Calculated properties

| compound | symmetry | system | method | remark | result |
|---|---|---|---|---|---|
| intermediate of the gas-phase ligand exchange Ta((CH3)3CN)(N(CH3)2)3 + Al(CH3)2Cl → Ta((CH3)3CN)(N(CH3)2)2Cl + Al(N(CH3)2)(CH3)2 | - | singlet state, after bond formation but before bond cleavage | PBE0-D3(BJ)//ωB97X-D3(BJ) | not checked against measurements | enthalpy change from the free reactants at 298 K -142.7 kJ/mol |
| a-InGaZnO₄ | - | Ga atom (neighbours O at 1.86, 1.86, 1.89 and 2.19 Å; H at 1.74 Å; nearest metal Zn at 3.03 Å; 1.74 Å from the defect) at an O vacancy holding one H (charge 0; as H on metal; the missing O was bonded to 2 In and 1 Zn; nearest metals In at 2.0 Å, In at 2.0 Å, Zn at 2.2 Å, Ga at 2.9 Å and Ga at 3.0 Å) | r2SCAN meta-GGA | not checked against measurements; a learned potential made the glass; it may ionize in a larger cell; this method's Ga and In couplings were 30 to 70% too small in two measured radicals; the isotropic part lacks core polarization; this form is never the stable one in HSE06 | ⁶⁹Ga isotropic hyperfine coupling constant 66.2 MHz; smallest-magnitude principal value of the ⁶⁹Ga hyperfine tensor 58.0 MHz; ⁶⁹Ga hyperfine principal value (intermediate in magnitude) 58.4 MHz; gallium-69 principal hyperfine parameter A of largest magnitude 82.3 MHz |
| free-standing SnO monolayer with an Al adatom | - | - | r2SCAN+rVV10 | the same atoms are lower as another defect; an unsure charge correction; such values missed their lab check | trap level E_t − E_v (−/2−) 4.03 eV; trap depth E_c − E_t (−/2−) -0.62 eV; (-1/-2) charge transition level relative to the vacuum level -1.82 eV |
| 2H-WSe₂ | P6₃/mmc | V_W center, M_tot = 2 μ_B at q = -2, M_tot = 1 μ_B at q = -3 | HSE06 hybrid DFT | the spin is unsure; an unsure charge correction | offset ΔQ of the potential energy curve minima for charge states -2 and -3 2.33 amu^½ Å; largest single-atom relaxation between charge states -2 and -3 0.08 Å |
| Ba-doped polar orthorhombic Hf₀.₅Zr₀.₅O₂ (Pca2₁) with Ba on 3.12% of cation sites and charge-compensating vacancies on 1.56% of O sites | - | (111) film, -1% biaxial strain, Zr₁₆Hf₁₅BaO₆₃ SQS cell, homogeneous polarization switching with polar and spacer layers interchanged | r2SCAN meta-GGA | not checked against measurements | ferroelectric switching barrier 59.6 meV per formula unit; relative energy of the reversed state (initial state = 0, dopants not redistributed) 31.6 meV per formula unit; P_s = ΔP/2 along the c axis 48.5 μC/cm2 |
| isolated Pd adatom at the B-type step (triangular microfacet) on Pt(111) | - | - | RPBE | the same calculation in r2SCAN+rVV10 missed its lab check on barriers | Ehrlich-Schwoebel (ES) barrier, hopping mechanism, as descent saddle minus terrace saddle 0.211 eV |
| (101)-oriented α-cristobalite SiO₂ with surface concentrations of 2.4 × 10¹⁴ OSi(CH3)3/cm² and 2.4 × 10¹⁴ OH/cm² | - | C atom (in a molecule with no bond to the surface; bonded to 3 H and C; C-C 1.54 Å; one of 5 alike) of intact adsorbed 2,2,6,6-tetramethyl-3,5-heptanedione (enol), areal coverage of 0.61 per square nanometer | HSE06 ΔSCF on r2SCAN+rVV10 geometries | its lab check passed, but had no case like this; one of several forms of this termination | C 1s binding energy (referenced to the vacuum level of the adsorbate-free surface, calibrated to one measured line) 290.20 eV |
| H₂ adsorbed on Mo(321) already carrying 10.8 O adatoms per square nanometre | - | periodic surface cell of 1.11 square nanometres | rev-vdW-DF2 | - | shortest adsorbate-to-substrate H–Mo bond distance 1.99 Å |
| amorphous In-Ga-Zn-O (In:Ga:Zn = 2:1:3) | - | O atom (bonded to 1 In and 3 Zn; 3.38 Å from the defect) at an O vacancy holding one H (charge -1; as H on metal; the missing O was bonded to 2 In and 2 Zn; nearest metals Zn at 1.7 Å, In at 1.8 Å, Zn at 2.0 Å, In at 2.4 Å and In at 3.5 Å) | HSE06 on r2SCAN geometries | such values missed their lab check; a learned potential made the glass; it may ionize in a larger cell; metals trap two of the electrons, and in HSE06 such forms are almost never as stable as charge +1; the sign means little, as η is near 1 | C_Q (e²qQ/h) of ¹⁷O -2.93 MHz |
| interstitial hydrogen near the Si₂N₂O/Si(001) heterointerface | - | d = 1.0 Å into Si, interface 1, q = +1: bonded to 1 Si, q = -1: bonded to 1 Si, E_F at VBM of Si, referenced to H₂ molecules | HSE06 hybrid DFT | one site in one model; not checked against measurements | E_form(q = 0) 1.26 eV |
| wurtzite AlN | P6₃mc | Pt_Al center, charge +2, spin 1/2, about Cs symmetry, nucleus: Al with 4 N at 1.86 to 1.95 Å, 3.23 Å from the atom with the most spin, mean of 2 alike | DD-PBE0 on HSE06 geometries | the isotropic part lacks core polarization | isotropic ²⁷Al HFCC 13.4 MHz; b(²⁷Al) = (A_∥ − A_iso)/2 1.57 MHz |
| a-GaZnO (Ga:Zn = 1:5) | - | O atom (of a hydroxyl; neighbours Zn at 2.01 Å (which has 4 O), Zn at 2.03 Å (4 O), Zn at 2.07 Å (4 O); H at 0.968 Å; 0.97 Å from the defect) at interstitial H (charge +1; as a hydroxyl; nearest metals Zn at 2.3 Å, Zn at 2.5 Å, Zn at 2.5 Å, Zn at 2.6 Å and Zn at 2.7 Å), convolved with a 1 eV broadening function, energies calibrated on the observed peak of ZnO | LAK with a full core hole on r2SCAN geometries | such values missed their lab check; a learned potential made the glass | oxygen K-edge XAS onset (0.25 Mb cross-section threshold) 533.71 eV; centroid energy of the O K-edge absorption spectrum between 528 and 548 eV 539.43 eV; 1st peak energy in O K-XANES (of 2 peaks) 536.2 eV; hν at the 2nd of 2 O K-edge absorption maxima 537.7 eV |